Calculated properties

[DFT-PBEsol] KPbIrH6 (P3m1) (remark: doubtful): reciprocal of the direction-averaged inverse hole effective mass = 1.321 mₑ
[DFT (LDA)] ordered HfGeSe0.5S0.5 (No. 99): mean atomic volume = 17 Å³ per atom
[PET-OMAD-S (machine-learned potential)] Cd2Al (No. 65): minimum optical phonon frequency ω_min at the Γ point (imaginary modes negative) = 48.14 cm-1
[r²SCAN+SOC] Pd2AuSn2 (No. 156): mean atomic volume = 19 Å³ per atom
[r²SCAN+D3(BJ)] Ba2LaTaO6 (No. 12), (001) in-plane biaxial strain of -3%: static dielectric constant = 29; vs expt.: unstrained Ba(La0.5Ta0.5)O3 (alloy): static permittivity 37 (ceramic, microwave frequency)
[r²SCAN+rVV10] Pt5ZnSe (No. 123): E_f = -0.2 eV/atom
[HSE12s] HfZr2C2 (No. 12): near-Fermi-level density of states (DOS, window half-width ≈ 0.4 eV) = 0.358 states/eV per atom
[r²SCAN+rVV10] BeC2 (No. 136): E_f = 0.7 eV/atom
[WC] CaAl2O4 (P21/m): computed band gap = 5.1 eV
[DFT-PBEsol] NaMgZnBO3Br2 (No. 146) (remark: doubtful): reciprocal of the direction-averaged inverse hole effective mass = 3.022 mₑ
[SG4] LiCd2GaS4 (No. 121), fixed LiZn2GaS4 cell: average electronic part of the relative permittivity = 5.628, long-wavelength refractive index n∞ averaged over polarisation directions = 2.372, Δn (ne − no) = 0.036
[DFT-PBEsol] Zn3Al (No. 139) (remark: without LO-TO splitting): highest Γ-point phonon frequency = 241 cm-1
[GW (G0W0@PBE)] MgCd2S2Te (No. 156), at 1.5 gigapascals: computed minimum direct energy gap = 0.799 eV
[DFT-r2SCAN] RuAgZnSn (F-43m): mass per unit volume = 10.05 g/cm^3, mean nearest-neighbour (NN) spacing = 2.763 Å, a-axis length = 6.380 Å, average of the 8 shortest interatomic distances from the Ag site = 2.763 Å
[DFT-HSE06] ordered SrNiSi2.5Ge0.5 (No. 38), at 6 gigapascals: near-Fermi-level density of states (DOS, window half-width ≈ 0.2 eV) = 0.239 states/eV per atom
[GW (G0W0@HSE06)] ordered Mg0.75Zn0.25O (No. 65): computed band gap = 6.5 eV
[PET-OMat-S+D3(BJ) (machine-learned potential)] Zr3SSe5 (No. 156), (0001) in-plane biaxial strain of -1%: E_strained − E_unstrained = 1.993 meV per atom, mean biaxial stress (tension positive) = -1.356 GPa
[r²SCAN+rVV10] InPbCrF6 (No. 143): B0 = 27 GPa
[DFT-r2SCAN] BAl2P3 (No. 71): mass per unit volume = 3.088 g/cm^3, mean nearest-neighbour (NN) spacing = 2.328 Å, a-axis length = 3.242 Å, cell parameter along the b axis = 4.937 Å, cell parameter along the c axis = 10.60 Å, average of the 6 shortest interatomic distances from the B site = 2.290 Å
[DFT-PBEsol] YNiAs (No. 186), fixed YPdAs cell: computed band gap = 0.0 eV
[PBEsol+U] NaCu2PSe2S2 (Fmm2): effective mass of electrons = 0.22 mₑ
[SevenNet-l3i5 (machine-learned potential)] La3Zn2Sn (No. 123): B0 = 45 GPa
[PET-OMAD-S (machine-learned potential)] Sc3In2AlN6 (No. 10): B0 = 196 GPa
[DFT-r2SCAN] ScAlO3 (No. 167): E_f = -3.5 eV/atom
[DFT (LDA)] PbSi7C2Ge6 (No. 44), uniaxial strain ∥ [001]: +1.6%, transverse dimensions constant: near-Fermi-level density of states (DOS, window half-width ≈ 0.4 eV) = 0.219 states/eV per atom
[rev-vdW-DF2] WSTe (No. 164), (0001) in-plane biaxial strain of +1.6%: mean atomic volume = 22 Å³ per atom
[DFT-PBEsol] V2InC (P63/mmc): basal-plane ρe-ph at 300 K = 18.82 μΩ·cm, c-axis resistivity due to electron-phonon scattering at 300 K = 27.74 μΩ·cm, electron-phonon interaction constant lambda = 0.266, electron mean free path λ (300 K) = 6.562 nm
[SG4] Na4BaBi2 (No. 166): E_f = -0.5 eV/atom
[DFT-r2SCAN] IrPtGe4 (No. 123): mean atomic volume = 18 Å³ per atom
[PET-OMAD-S (machine-learned potential)] ordered Mg0.25Zn0.75S0.5Te0.5 (No. 38): minimum optical phonon frequency ω_min at the Γ point (imaginary modes negative) = 48.14 cm-1
[DFT-PBEsol] Ca2CuO2F2 (No. 139): near-Fermi-level density of states (DOS, window half-width ≈ 0.2 eV) = 0.106 states/eV per atom
[OFR2] η-Ti3N2 (No. 166): computed band gap = 0.0 eV